First-principles data

* MoAg in Cmmm, +2% uniaxial strain along [001], other dimensions held: LAK density of states within about 0.2 eV of the Fermi level 0.737 states/eV per atom, energy relative to the unstrained cell 4.540 meV/atom, uniaxial stress, positive in tension 3.890 GPa
* CuNiF$_4$ in Cmmm, -3% axial strain in the [100] direction: WC density of states within about 0.2 eV of the Fermi level 0.811 states/eV per atom, spin polarisation near the Fermi level 11.59 %, largest spin moment on one atom 1.591 μB
* Co$_2$CSe in Pmn2$_1$: MS2 density of states within about 0.2 eV of the Fermi level 0.639 states/eV per atom
* W$_3$CP$_2$ in R32: r²SCAN density of states within about 0.2 eV of the Fermi level 0.396 states/eV per atom, shear modulus (Hill average) 156.7 GPa, Young's modulus (Hill average) 397.8 GPa, elastic constant C11 439.2 GPa, elastic constant C12 178.7 GPa, elastic constant C13 203.7 GPa